Calculated properties

Compound; Space group; Case; Functional; Remark; Result; experiment
HfCrAl6 intermetallic; P4/mmm, no. 123; Mo_Cr, 1 out of 4; r²SCAN; -; "unit-cell edge length a 3.879 Å; length of lattice vector c 8.459 Å; average bond length at the dopant site (12 nearest neighbors) 2.780 Å; relative change in volume per atom 0.302 %"; -
ZrW2; P63/mmc; -; GGA-PBEsol; -; "N(E) within ~0.4 eV of EF 0.595 states/eV per atom; GH 84.90 GPa; Hill-averaged Young's modulus 226.3 GPa; C11 358.7 GPa; C12 161.6 GPa; C13 160.4 GPa"; -
magnesium scandium indium sulfide (MgScInS4); Imma, no. 74; Sb_S (next to 1 In, 2 Mg and 1 Sc), 1 out of 16; GGA-PBEsol; -; substitution energy 3.22 eV; -
Pt2Au13 intermetallic; P-1, no. 2; V_Au[0] (site 4 of 7), 30-site supercell, μ_Au at the Au-rich limit; PET-OMAD-S (machine-learned potential); -; defect formation enthalpy ΔHf 0.72 eV; -
AgSb2Te4; R-3m, no. 166; -; PBEsol+D3(BJ); -; N(E) within ~0.2 eV of EF 0.465 states/eV per atom; -
NbRhCo2 intermetallic; P4/mmm, no. 123; Fe_Rh, 1 out of 8; LDA; -; "electron spin polarization in an energy window around EF -3.38 %; total spin magnetic moment of the cell 1.554 μB; largest single-site spin moment (m_max) 1.142 μB"; -
zinc molybdate (ZnMoO4); P2/c, no. 13; Ir_Zn, 1 out of 4; r²SCAN; -; "unit-cell edge length a 4.635 Å; unit-cell edge length b 5.698 Å; length of lattice vector c 4.928 Å; average bond length at the dopant site (6 nearest neighbors) 2.033 Å; relative change in volume per atom -0.464 %"; -
hexagonal zinc sulfide; -; -; HSE; -; "computed widest band gap in the vicinity of the Fermi level 3.441 eV; computed HOMO-LUMO gap 3.441 eV"; band gap = 3.91 eV (2H, 2 K, gap at Gamma)
Ca8Rh intermetallic; Fm-3m, no. 225; (111) face, film thickness 6.4 Å; HSE; doubtful; WF 2.74 eV; -
CaCuZnAl intermetallic; R3m, no. 160; Ca_Al[0], 32-atom simulation cell, with respect to the elemental phases; PET-OMat-S (machine-learned potential); -; defect formation enthalpy ΔHf 1.57 eV; -
Ti3RhCo4Ir4; P2/m; -; PET-OMat-S (machine-learned potential); -; "isotropic aggregate VS 3.107 km/s; θD from elastic constants 435.3 K"; -
Mg4PtSn intermetallic; R-3m, no. 166; In_Mg (10-fold site), dopant: In, 6.25%; r²SCAN; -; "unit-cell edge length a 4.608 Å; length of lattice vector c 22.54 Å; average bond length at the dopant site (10 nearest neighbors) 3.030 Å; relative change in volume per atom 0.253 %"; -